DFT results

Crystal; Symmetry; System; Functional; Remark; Result; expt.
β-gallium(III) selenide; -; +1% uniaxial strain along [010], other dimensions held; M05-2X; -; calculated direct gap Eg,dir 4.685 eV; unstrained Ga2Se3 (β, Cc): band gap 1.98 eV (300 K, electrical)
Ac₂SeTeCl₂; P3̄m1; -; GGA-PBEsol; -; calculated energy band gap 0.74 eV; -
B7As3Sb4; R3; -2.4% biaxial strain in the (0001) plane; HSE; -; "calculated direct gap Eg,dir 2.371 eV; directionally averaged hole effective mass (harmonic mean) 0.236 m₀; avg. in-plane stress (+ = tension) -8.601 GPa"; -
Ag₉Pt; Pmmm; -; HSE; -; average volume per atom 17.4 Å³ per atom; -
sodium hydride; Fm3̄m; -; GGA-PBEsol; -; calculated direct gap Eg,dir 4.514 eV; -
Pt₃S₃TeSe₂; Cm; -; GGA-PBEsol; -; calculated energy band gap 0.00 eV; -
ScPtNiGe₂; I4̄m2; -; GGA-PBEsol; -; calculated energy band gap 0.00 eV; -
Pt₂AgNiSi₄; Pm; -; LDA; -; DOS near EF (about ±0.2 eV) 0.325 states/eV per atom; -
W₃RuS₄; P1̄; -; GGA-PBEsol; -; "DOS near EF (about ±0.4 eV) 0.450 states/eV per atom; shear modulus (VRH average) 80.77 GPa; Young's modulus (Voigt–Reuss–Hill average) 209.1 GPa; Voigt-Reuss-Hill Poisson ratio ν_VRH 0.294; polycrystalline longitudinal sound velocity 5.175 km/s; vt (polycrystal) 2.793 km/s"; -
TaCu2; Fd-3m; -; r²SCAN; -; "a 6.869 angstrom; ρ_calc 12.63 g/cm^3; average nearest-neighbor distance 2.568 angstrom; distance from copper to the closest atom in its first coordination shell 2.429 angstrom; maximum first-shell Cu–neighbour separation r_max 2.429 angstrom"; -
CoPt₂Pd₅; I4/mmm; spins ferromagnetic; BEEF-vdW; -; "DOS near EF (about ±0.4 eV) 1.394 states/eV per atom; spin polarization near EF -35.96 %; largest single-site spin moment (m_max) 2.130 μB"; -
HfTi2Cr2N5; R3m; -3.6% biaxial strain in the (10-10) plane, other dimensions held; GGA-PBEsol; -; "DOS near EF (about ±0.2 eV) 0.355 states/eV per atom; spin polarization near EF -6.99 %; largest single-site spin moment (m_max) 1.722 μB; total energy per atom referenced to zero strain 54.66 meV atom⁻¹; avg. in-plane stress (+ = tension) -28.30 GPa"; -
Ba₄Sn₃O₁₀; I4/mmm; -; SOGGA11; doubtful; directionally averaged hole effective mass (harmonic mean) 1.459 m₀; -
Na3Mn2AsO6; C2/m; on the lattice of Na3Mn2SbO6; HSE; -; magnetic moment per atom 0.00 μB per atom; -
O1-nickel dioxide; P3̄m1; -0.8% uniaxial strain along [1-100]; r²SCAN+D3(BJ); -; calculated energy band gap 1.32 eV; -
Mg₂ScAu₂Ga₂; R3̄m; -; GGA-PBEsol; -; ΔHf -0.59 eV per atom; -